Simulation summary

Formula, System, Method, Remark, Result
Br in place of one Si atom 2.6 Å below the Si-terminated MnP-type RhSi(011) surface, axes b < a < c, rev-vdW-DF2, "this method missed its lab check on pure metals; reference state: a whole plane shifted sideways, so it may depend on the slab's size", "seg. energy (ref. like site at depth 4.2 Å, negative favors this site) 0.59 eV"
process RhH(CO)3(g) + e⁻ → Rh(CO)3(g) + H⁺(g) + 2e⁻, -, r2SCAN-D4//ωB97X-D3(BJ), not checked against measurements, 0 K thermochemical threshold energy 16.56 eV